{"formula": "hexagonal In₂Pd₃La", "sg": "P6₃/mmc", "case": "neutral Laᵢ, cell size N_atoms = 36", "xc": "DFT-HSE06", "density of states within about 0.4 eV of the Fermi level [states/eV per atom]": 0.412}
{"formula": "cubic Cu₄PtMg", "sg": "F4̄3m", "case": "Ag(Mg), 1 in every 4 substituted", "xc": "TM", "remark": "doubtful: the cell isn't fully relaxed", "density of states within about 0.4 eV of the Fermi level [states/eV per atom]": 0.355}
{"formula": "Ba2MgAu4Si3", "sg": "P-4m2", "xc": "DFT-HSE06", "density of states within about 0.4 eV of the Fermi level [states/eV per atom]": 0.336}
{"formula": "tetragonal NiCoRu", "sg": "I4mm", "case": "Cu(Ni), 1 in every 9 substituted", "xc": "DFT-PBEsol", "density of states within about 0.4 eV of the Fermi level [states/eV per atom]": 1.434, "spin polarisation near the Fermi level [%]": -7.96, "net spin moment of the cell [μB]": 10.24, "largest spin moment on one atom [μB]": 0.889}
{"formula": "tetragonal Zr₂HfCo₆Si₆", "sg": "I4/mmm", "case": "Bi(Si) (site 1 of 3), with 4.17% bismuth", "xc": "DFT-r2SCAN", "density of states within about 0.4 eV of the Fermi level [states/eV per atom]": 0.517}
{"formula": "rhombohedral Ni₇Ti₆", "sg": "R3̄m", "case": "neutral V(Ni) (6-fold site), cell size N_atoms = 52", "xc": "DFT-PBEsol", "density of states within about 0.4 eV of the Fermi level [states/eV per atom]": 1.171}
{"formula": "Sr2Rh5Ge4", "sg": "Fmmm", "case": "neutral Ge vacancy, 33-atom cell", "xc": "DFT-PBEsol", "density of states within about 0.4 eV of the Fermi level [states/eV per atom]": 0.401}
{"formula": "SrCa2LaIr", "sg": "P4/mmm", "case": "Sc substituting for Sr, 25% Sc", "xc": "OFR2", "density of states within about 0.4 eV of the Fermi level [states/eV per atom]": 0.822}
{"formula": "rhombohedral La₃Ba₅S₈", "sg": "R3̄m", "case": "Cl(S) (next to 4 Ba and 2 La), 1 in every 16 substituted", "xc": "DFT-PBEsol", "density of states within about 0.4 eV of the Fermi level [states/eV per atom]": 0.388}
{"formula": "tetragonal SnGa₅Ti₄", "sg": "P4/m", "case": "Ge(Ga) (next to 5 Ga, 1 Sn and 6 Ti), 1 in every 15 substituted", "xc": "DFT-HSE06", "density of states within about 0.4 eV of the Fermi level [states/eV per atom]": 0.351}
{"formula": "rhombohedral CuPt₄Se₈", "sg": "R3̄m", "case": "neutral Cu(Se) (3-fold site), cell size N_atoms = 26", "xc": "r2SCAN+SOC", "density of states within about 0.4 eV of the Fermi level [states/eV per atom]": 0.352}
{"formula": "tetragonal Ir₆Ti₂B", "sg": "P4/mmm", "xc": "r2SCAN+rVV10", "density of states within about 0.4 eV of the Fermi level [states/eV per atom]": 0.354}
{"formula": "TaVPt6", "sg": "P4/mmm", "xc": "r2SCAN+rVV10", "density of states within about 0.4 eV of the Fermi level [states/eV per atom]": 0.522, "spin polarisation near the Fermi level [%]": 60.97, "largest spin moment on one atom [μB]": 2.055}
{"formula": "TaNb3W2C3", "sg": "P3m1", "case": "neutral W vacancy (site 2 of 2), 36-atom cell", "xc": "DFT-PBEsol", "density of states within about 0.4 eV of the Fermi level [states/eV per atom]": 0.454}
{"formula": "tetragonal GaScY", "sg": "P4/nmm", "case": "Sr(Y), 1 in every 8 substituted", "xc": "DFT-r2SCAN", "density of states within about 0.4 eV of the Fermi level [states/eV per atom]": 1.042}
{"formula": "tetragonal In₈CuAg₃", "sg": "P422", "case": "neutral V(In), cell size N_atoms = 24", "xc": "r2SCAN+SOC", "density of states within about 0.4 eV of the Fermi level [states/eV per atom]": 0.387}